Computed values

Within PBEsol on HSE06 geometries, interstitial O (charge +1; spin moment 1 μB; 5.5 Å into the amorphous InGaZnO4 from the interface; nearest its centre are O at 0.0 Å, O at 1.3 Å and Ga at 2.0 Å) in a stack of non-crystalline Al2O3 layer over a non-crystalline InGaZnO4 underlayer (remark: atoms' shifts narrowly missed their lab check; one small model of the interface; includes a wider rearrangement of the stack) is found to have a defect-induced initial-state O 1s CLS of a single atom at 1.3 Å from the centre of the defect of 2.58 eV, a defect-induced initial-state Ga 2p CLS of a single atom at 2.0 Å from the centre of the defect of 0.51 eV, a defect-induced initial-state In 3d CLS of a single atom at 2.5 Å from the centre of the defect of 0.26 eV, a defect-induced initial-state O 1s CLS of a single atom at 2.5 Å from the centre of the defect of 0.21 eV, a defect-induced initial-state O 1s CLS of a single atom at 2.6 Å from the centre of the defect of 0.35 eV and a defect-induced initial-state O 1s CLS of a single atom at 2.8 Å from the centre of the defect of 0.44 eV.
Within PBEsol on HSE06 geometries, a Zn vacancy with added H (charge -1; 1.4 Å into the amorphous InGaZn4O7 from the interface; nearest its centre are H at 1.5 Å, O at 2.0 Å and O at 2.0 Å) in a stack of non-crystalline HfO2 layer over a non-crystalline InGaZn4O7 underlayer (remark: atoms' shifts narrowly missed their lab check; one small model of the interface; includes a wider rearrangement of the stack; the passivant doesn't stay bonded at the defect) is found to have a mean initial-state O 1s core-electron binding energy shift (ΔCEBE) induced by the defect on 2 atoms lying 2.0 Å from its centre, the lower in value of 2 classes at that radius of 0.04 eV, a defect-induced O 1s BE shift without final-state effects (one atom 2.0 Å from the defect center, higher signed value of the 2 site types there) of 0.58 eV, a defect-induced initial-state In 3d CLS of a single atom at 2.2 Å from the centre of the defect of -0.13 eV, a defect-induced initial-state O 1s CLS of a single atom at 2.2 Å from the centre of the defect of -0.03 eV, a defect-induced initial-state Ga 2p CLS of a single atom at 2.4 Å from the centre of the defect of 0.40 eV and a defect-induced initial-state O 1s CLS of a single atom at 2.5 Å from the centre of the defect of 0.11 eV.
W on Ga's site with added H (charge +4; 2.5 Å into the amorphous InGa3Zn2O8 from the interface; nearest its centre are O at 1.2 Å, H at 1.4 Å and W at 1.4 Å) in a stack of non-crystalline Al2O3 layer over a non-crystalline InGa3Zn2O8 underlayer was studied in PBEsol on HSE06 geometries (remark: atoms' shifts narrowly missed their lab check; one small model of the interface; includes a wider rearrangement of the stack; an unsure alignment; a lower structure may be missing), where its defect-induced initial-state O 1s CLS of a single atom at 1.2 Å from the centre of the defect equals 1.79 eV, its defect-induced initial-state O 1s CLS of a single atom at 1.8 Å from the centre of the defect equals 1.16 eV, its defect-induced initial-state O 1s CLS of a single atom at 2.2 Å from the centre of the defect equals 2.36 eV, its defect-induced initial-state O 1s CLS of a single atom at 2.4 Å from the centre of the defect equals 1.20 eV, its defect-induced initial-state Ga 2p CLS of a single atom at 2.7 Å from the centre of the defect equals 0.40 eV and its initial-state O 1s core-level shift (CLS) in binding energy due to the defect for a single atom at 2.9 Å from its centre (lower in value of 2 inequivalent sites there) equals 0.57 eV.
An O vacancy (charge +2; 5.9 Å into the orthorhombic Hf0.5Zr0.5O2 from the interface; nearest its centre are O at 2.2 Å, Zr at 2.3 Å and Hf at 2.3 Å) in a stack of o-Hf0.5Zr0.5O2(100)/a-SiO2 heterostructure was studied in PBEsol on HSE06 geometries (remark: atoms' shifts narrowly missed their lab check; one small model of the interface; the alloy is an ordered stand-in), where its defect-induced initial-state O 1s CLS of a single atom at 2.2 Å from the centre of the defect equals 0.59 eV, its defect-induced initial-state Zr 3d CLS of a single atom at 2.3 Å from the centre of the defect equals 0.37 eV, its defect-induced initial-state Hf 4f CLS of a single atom at 2.3 Å from the centre of the defect equals 0.27 eV, its defect-induced initial-state Zr 3d CLS of a single atom at 2.4 Å from the centre of the defect equals 0.16 eV, its defect-induced initial-state O 1s CLS of a single atom at 2.4 Å from the centre of the defect equals 0.56 eV and its defect-induced initial-state O 1s CLS of a single atom at 2.5 Å from the centre of the defect equals 0.39 eV.
Within PBEsol on r²SCAN geometries, La on Si's site (2.9 Å into the amorphous SiO2 from the electrode's outer plane; nearest its centre are La at 0.0 Å, O at 2.2 Å and O at 2.3 Å) in a stack of amorphous SiO2 sandwiched between TiN(001) electrodes with 1.7 additional O atoms/nm² (remark: atoms' shifts narrowly missed their lab check; one small model of the interface; atoms move off their sites) is found to have a defect-induced initial-state O 1s CLS of a single atom at 2.2 Å from the centre of the defect of -1.15 eV, a defect-induced initial-state O 1s CLS of a single atom at 2.3 Å from the centre of the defect of -1.05 eV, a defect-induced initial-state O 1s CLS of a single atom at 2.5 Å from the centre of the defect of 0.73 eV, a defect-induced initial-state N 1s CLS of a single atom at 2.9 Å from the centre of the defect of 0.31 eV, an initial-state O 1s core-level shift (CLS) in binding energy due to the defect for a single atom at 3.3 Å from its centre (lower in value of 2 inequivalent sites there) of 0.52 eV and a defect-induced O 1s BE shift without final-state effects (one atom 3.3 Å from the defect center, higher signed value of the 2 site types there) of 0.59 eV.
Within PBEsol on HSE06 geometries, interstitial H (charge +1; 2.0 Å into the amorphous SiO2 from the interface; nearest its centre are H at 0.0 Å, O at 1.0 Å and Si at 2.3 Å) in a stack of non-crystalline ZrO2 layer over a non-crystalline SiO2 underlayer (remark: atoms' shifts narrowly missed their lab check; one small model of the interface) is found to have an initial-state O 1s binding-energy shift caused by the defect (one atom 3.3 Å from the defect's centre, the 4th highest in value of 4 sorts there) of 0.22 eV, a defect-induced initial-state O 1s binding-energy shift for one atom 3.3 Å from the defect center (3rd highest value among 4 site types at that distance) of 0.29 eV, an initial-state O 1s BE shift due to the defect for the atom with the 2nd highest of 4 distinct values 3.3 Å from its center of 0.46 eV, an initial-state ΔBE(O 1s) due to the defect (single atom, highest ΔBE of 4 site types 3.3 Å from defect center) of 0.55 eV, a defect-induced initial-state Si 2p CLS of a single atom at 3.4 Å from the centre of the defect of 0.31 eV and a defect-induced initial-state O 1s CLS of a single atom at 3.4 Å from the centre of the defect of 0.35 eV.
Within PBEsol on r²SCAN geometries, interstitial O (1.8 Å into the amorphous HfO2 from the electrode's outer plane; nearest its centre are O at 0.0 Å, Al at 1.8 Å and Hf at 2.0 Å) in a stack of non-crystalline HfO2 confined between the (001) faces of two Ti3AlC electrodes (remark: atoms' shifts narrowly missed their lab check; one small model of the interface; the stack's own moments are left out) is found to have a defect-induced initial-state O 1s CLS of a single atom at 3.2 Å from the centre of the defect of -0.03 eV, a defect-induced initial-state O 1s CLS of a single atom at 3.4 Å from the centre of the defect of 0.29 eV, a defect-induced initial-state Ti 2p CLS of a single atom at 3.4 Å from the centre of the defect of -0.05 eV, a defect-induced initial-state O 1s CLS of a single atom at 3.5 Å from the centre of the defect of 0.01 eV, a defect-induced initial-state Ti 2p CLS of a single atom at 3.5 Å from the centre of the defect of -0.03 eV and a defect-induced initial-state O 1s CLS of a single atom at 3.6 Å from the centre of the defect of -0.02 eV.
An O vacancy (charge 0; 4.3 Å into the amorphous Al2O3 from the interface; nearest its centre are Al at 1.5 Å, Al at 1.6 Å and Al at 1.8 Å) in a stack of Al2O3/Si(001) was studied in PBEsol on HSE06 geometries (remark: atoms' shifts narrowly missed their lab check; one small model of the interface), where its defect-induced O 1s BE shift without final-state effects (one atom 3.3 Å from the defect center, higher signed value of the 2 site types there) equals 0.04 eV and its defect-induced initial-state Al 2p CLS of a single atom at 3.4 Å from the centre of the defect equals 0.11 eV.